Computed values

a 2-atom Ru cluster on TiN(111), with a full layer of O in the places of the next N, and H on one O in three, unreacted with the surface | r2SCAN+rVV10 (remark: this method missed its lab check; rests on an intact structure that is metastable against reacting with the surface; an idealized termination) | energy of the heaped or upright form less the flat-lying form: 0.29 eV
a 4-atom Pt cluster on monolayer WSe2, unreacted with the surface | GGA-PBEsol (remark: the same calculation in r2SCAN+rVV10 missed its lab check) | energy of the heaped or upright form less the flat-lying form: -1.46 eV
Rh_5/θ-TaN(0001)-Ta (clean surface, Ta-terminated), non-reacted adsorption configuration | RPBE (remark: the same calculation in r2SCAN+rVV10 missed its lab check; a larger cell may hold a lower, longer shape) | energy of the heaped or upright form less the flat-lying form: 3.70 eV
2-atom Cu cluster on Cl-covered Si(100)-(2×1), each dimer atom bearing one Cl, non-reacted adsorption configuration | HSE06+D3(BJ)//r2SCAN+rVV10 (remark: the same calculation in r2SCAN+rVV10 missed its lab check; an atom lies within the surface; rests on an intact structure that is metastable against reacting with the surface) | energy of the heaped or upright form less the flat-lying form: 1.56 eV
4-atom In nanocluster on Ru(0001) with O occupying 25% of the hcp hollows in a (2×2) superstructure, non-reacted adsorption configuration | GGA-PBEsol (remark: the same calculation in r2SCAN+rVV10 missed its lab check) | energy of the heaped or upright form less the flat-lying form: 0.63 eV
4-atom Ir nucleus on a substrate-free MoS2 monolayer with one S vacancy for every 16 top S sites, non-reacted adsorption configuration | GGA-PBEsol (remark: the same calculation in r2SCAN+rVV10 missed its lab check) | energy of the heaped or upright form less the flat-lying form: -1.35 eV